DFT results

At the PBEsol+SOC level, Cr2FeGaN in P4/mmm, no. 123 (+1.2% (001) biaxial strain) shows a density of states within about 0.2 eV of the Fermi energy of 0.851 states/eV per atom, a maximum local spin moment of 1.315 μ_B and a maximum absolute local orbital moment of 0.061 μ_B.
At the M11-L level, PtAg3 in Pm-3m, no. 221 (at p = 12 GPa) (remark: doubtful: the k-mesh, or the interpolation on it, may be too coarse) shows a density of states within about 0.2 eV of the Fermi energy of 0.224 states/eV per atom and a ⟨vF⟩ of 10.54 10⁵ m/s.
At the r²SCAN level, Fe6PtPdNi2 in P4mm, no. 99 (-4.5% (001) biaxial strain, out-of-plane dimension fixed) shows a density of states within about 0.2 eV of the Fermi energy of 0.541 states/eV per atom, a near-EF spin polarization of -51.87 % and a maximum local spin moment of 2.914 μ_B.
According to PBEsol, Sc3IrZn2 in P4/mmm, no. 123 (remark: doubtful) has a density of states within about 0.2 eV of the Fermi energy of 0.711 states/eV per atom.
According to r²SCAN, Ag8Ni in I4/mmm has a density of states within about 0.2 eV of the Fermi energy of 0.308 states/eV per atom.
At the HSE06 level, Zr2CoNiSb2 in P-4m2 shows a density of states within about 0.2 eV of the Fermi energy of 0.302 states/eV per atom.
At the HSEsol level, Pb4HgSeTe4 in I4mm, no. 107 shows a density of states within about 0.2 eV of the Fermi energy of 0.096 states/eV per atom.
According to r²SCAN, NpOSe in P4/nmm, no. 129 (under uniaxial strain of +2.4% in the [100] direction) (remark: doubtful: the cells may be in different spin or electronic states, so their differences needn't come from the stated change) has a density of states within about 0.2 eV of the Fermi energy of 0.079 states/eV per atom, a near-EF spin polarization of 82.79 % and a maximum local spin moment of 3.130 μ_B.
At the rev-vdW-DF2 level, SbGaSe2Te in R3m, no. 160 (at p = 8 GPa) (remark: doubtful: the average over energy may be far from the value at the Fermi level itself, and can even change the other way) shows a density of states within about 0.2 eV of the Fermi energy of 0.305 states/eV per atom.
At the r²SCAN-L level, Sc3Au2Zn4 in C2/m, no. 12 shows a density of states within about 0.2 eV of the Fermi energy of 0.551 states/eV per atom.
According to TASK, Rb2AgNiF6 in Fm-3m, no. 225 has a density of states within about 0.2 eV of the Fermi energy of 0.154 states/eV per atom, a near-EF spin polarization of 82.78 % and a maximum local spin moment of 1.372 μ_B.
At the PBEsol level, wurtzite MnTe (+2% (10-10) biaxial strain) (remark: not the ground state) shows a density of states within about 0.2 eV of the Fermi energy of 0.668 states/eV per atom, a ⟨vF⟩ of 1.212 10⁵ m/s, a near-EF spin polarization of -76.16 %, a maximum local spin moment of 4.301 μ_B, an E_strained − E_unstrained of 3.514 meV atom⁻¹ and a ⟨σ∥⟩ (tension positive) of 0.992 GPa. Experiment gives unstrained MnTe (NiAs type, P63/mmc) an ordered moment of 5 μB (for Mn).
At the WC level, In3AuAl3Ge2 in P-62m, no. 189 (+2.4% (10-10) biaxial strain) shows a density of states within about 0.2 eV of the Fermi energy of 0.406 states/eV per atom.
According to PBEsol, HgSiSe in P3m1 has a density of states within about 0.2 eV of the Fermi energy of 0.293 states/eV per atom, a ⟨vF⟩ of 8.396 10⁵ m/s, a polycrystalline shear modulus in the Voigt-Reuss-Hill approximation of 13.97 GPa, an aggregate Young's modulus Y (VRH) of 38.10 GPa, a second-order elastic constant C11 of 76.87 GPa and a second-order elastic constant C12 of 25.17 GPa.
According to r²SCAN, Mn7Ni in I4/mmm, no. 139 (remark: not the ground state; doubtful) has a density of states within about 0.2 eV of the Fermi energy of 1.248 states/eV per atom.
At the r²SCAN level, NbTaIr6 in P-6m2, no. 187 shows a density of states within about 0.2 eV of the Fermi energy of 0.349 states/eV per atom.
At the HSE06+D3(BJ) level, In2Sb2Se3Te3 in P2/m, no. 10 shows a density of states within about 0.2 eV of the Fermi energy of 0.231 states/eV per atom.
According to rev-vdW-DF2, MoSiO2 in P3m1, no. 156 (at p = 1 GPa) has a density of states within about 0.2 eV of the Fermi energy of 0.320 states/eV per atom and a ⟨vF⟩ of 5.602 10⁵ m/s.
At the r²SCAN level, Mg3Pt3Zn2 in Immm (+1% biaxial strain in the (001) plane) shows a density of states within about 0.2 eV of the Fermi energy of 0.244 states/eV per atom, an E_strained − E_unstrained of 1.581 meV atom⁻¹ and a ⟨σ∥⟩ (tension positive) of 1.594 GPa.
According to PBEsol, MnCo2Al in Fm-3m (-0.75% biaxial strain in the (001) plane) has a density of states within about 0.2 eV of the Fermi energy of 0.519 states/eV per atom, a ⟨vF⟩ of 1.531 10⁵ m/s, a near-EF spin polarization of 85.34 %, a maximum local spin moment of 2.593 μ_B, a magnetocrystalline anisotropy energy (positive for an easy axis) of 0.015 meV atom⁻¹ and a magnetocrystalline anisotropy energy per unit volume (positive values favor an easy axis) of 0.220 MJ/m³.
According to rev-vdW-DF2, TiSe2 in R-3m, no. 166 has a density of states within about 0.2 eV of the Fermi energy of 0.316 states/eV per atom, a ⟨vF⟩ of 3.907 10⁵ m/s, a polycrystalline shear modulus in the Voigt-Reuss-Hill approximation of 15.62 GPa, an aggregate Young's modulus Y (VRH) of 40.68 GPa, a second-order elastic constant C11 of 104.4 GPa and a second-order elastic constant C12 of 24.16 GPa.
At the r²SCAN+rVV10 level, Ba2Au2HfS5 in C2/m, no. 12 (remark: doubtful: this method may have relaxed the cell to another structure than the given one) shows a density of states within about 0.2 eV of the Fermi energy of 0.030 states/eV per atom.
According to PBEsol, Hf2VPb in P4/mmm has a density of states within about 0.2 eV of the Fermi energy of 0.832 states/eV per atom and a ⟨vF⟩ of 3.118 10⁵ m/s.
At the HSE06 level, La2Ni2SnSiAs2 in P4mm, no. 99 (-1% (001) biaxial strain) shows a density of states within about 0.2 eV of the Fermi energy of 0.439 states/eV per atom, an E_strained − E_unstrained of 2.161 meV atom⁻¹ and a ⟨σ∥⟩ (tension positive) of -1.412 GPa.
According to r²SCAN, Cu3AsSe4 in P-43m, no. 215 (uniaxial ε_[001] = -3%, ε⊥ = 0) has a density of states within about 0.2 eV of the Fermi energy of 0.336 states/eV per atom, an E_strained − E_unstrained of 5.859 meV atom⁻¹ and a uniaxial stress (+ tensile, − compressive) of -2.776 GPa.
At the HSE06 level, VRh in P4/mmm, no. 123 shows a density of states within about 0.2 eV of the Fermi energy of 0.774 states/eV per atom and a ⟨vF⟩ of 5.996 10⁵ m/s.
According to PBEsol, Ti2VMo2 in R-3m, no. 166 (at p = 4 GPa) has a density of states within about 0.2 eV of the Fermi energy of 1.239 states/eV per atom.
According to LDA, Pu4SeS3 in Pm-3m (+0.8% biaxial strain in the (001) plane) has a density of states within about 0.2 eV of the Fermi energy of 3.274 states/eV per atom, a near-EF spin polarization of 89.10 %, a maximum local spin moment of 4.780 μ_B, an E_strained − E_unstrained of 2.399 meV atom⁻¹ and a ⟨σ∥⟩ (tension positive) of 2.089 GPa.
At the HSE06 level, BaCaMn4As4 in Pm (+2% biaxial strain in the (001) plane, other dimensions held) shows a density of states within about 0.2 eV of the Fermi energy of 0.116 states/eV per atom and a maximum local spin moment of 4.227 μ_B.
According to r²SCAN, Ti6RuGa2 in P-62m, no. 189 has a density of states within about 0.2 eV of the Fermi energy of 1.118 states/eV per atom.
At the PBEsol level, YAgCuPb in F-43m, no. 216 shows a density of states within about 0.2 eV of the Fermi energy of 0.335 states/eV per atom, a ⟨vF⟩ of 8.482 10⁵ m/s, a polycrystalline shear modulus in the Voigt-Reuss-Hill approximation of 19.35 GPa, an aggregate Young's modulus Y (VRH) of 53.78 GPa, a second-order elastic constant C11 of 90.93 GPa and a second-order elastic constant C12 of 76.50 GPa.
At the SG4 level, Cs4TlAs3 in Pmm2 shows a density of states within about 0.2 eV of the Fermi energy of 0.390 states/eV per atom.